Simulation summary

[harmonic transition-state theory on RPBE//rev-vdW-DF2] the reaction Ru(EtCp)(dmpd)* + H* → Ru(EtCp)* + Hdmpd* on Ru(0001), Hdmpd: 2,4-dimethyl-1,3-pentadiene, dmpd: 2,4-dimethylpentadienyl (remark: an adsorbed state has a lower form, perhaps behind a barrier; the path may rise further; only an estimate, as no saddle converged): log10 of the forward rate constant in s⁻¹ at 200 °C, per site at unit coverages = -2.8, log10 of the forward rate constant in s⁻¹ at 300 °C, per site at unit coverages = -0.3, log10 of the forward rate constant in s⁻¹ at 400 °C, per site at unit coverages = 1.6
[harmonic transition-state theory on optB88-vdW//rev-vdW-DF2] the reaction Mo((CH3)3CN)2Cl2* + Al* → Mo((CH3)3CN)2Cl* + AlCl* on Mo(110) (remark: the same calculation in rev-vdW-DF2 missed its lab check on barriers; the barrier may be far too high, as the path may not begin at the reactant's lowest pose; an earlier saddle may be higher): log10 of the forward rate constant in s⁻¹ at 200 °C, per site at unit coverages = 6.0, log10 of the forward rate constant in s⁻¹ at 300 °C, per site at unit coverages = 7.2, log10 of the forward rate constant in s⁻¹ at 400 °C, per site at unit coverages = 8.0, log10 of the reverse rate constant in s⁻¹ at 300 °C, per site at unit coverages = 7.9